Simulation summary

At the HSE06 (partly with r²SCAN force constants) + T-matrix and Boltzmann transport level, a Sr-for-C substitution (Sr_C) in zinc-blende silicon carbide (q = +4, defect density 1×10²⁰ cm⁻³, without phonon-carrier scattering) (remark: the same calculation in r2SCAN missed its lab check on dopants that give free carriers; the defect's scattering is probably a little low; from a small supercell, whose images affect the defect strongly; rough, as an atom is too loosely held to be harmonic) shows an average phonon-defect scattering rate at 2 THz due to force-constant changes only of 7.7 ns⁻¹, an average phonon-defect scattering rate at 3 THz due to force-constant changes only of 63 ns⁻¹, an average phonon-defect scattering rate at 4 THz due to force-constant changes only of 15 ns⁻¹, an average phonon-defect scattering rate at 6 THz due to force-constant changes only of 43 ns⁻¹, an average phonon-defect scattering rate at 8 THz due to force-constant changes only of 190 ns⁻¹ and an average phonon-defect scattering rate at 12 THz due to force-constant changes only of 200 ns⁻¹.